Simulation summary

Crystal, System, Functional, Remark, Zr-O bond length (min) [Å], Distance from Zr to its farthest bonded O neighbor [Å], Surface–adsorbate Zr–F bond length [Å]
"hydroxylated monoclinic ZrO2(-111), with 4.5 bridging OH per nm²", "surface Zr atom (bonded to 7 O, and to F of the adsorbate; 1.6 Å below the adsorbate-free surface's top heavy atom) beside intact adsorbed WF6, coverage 0.75 per nm²", r²SCAN+rVV10, a bond of the surface opens, 2.00, 2.40, 2.38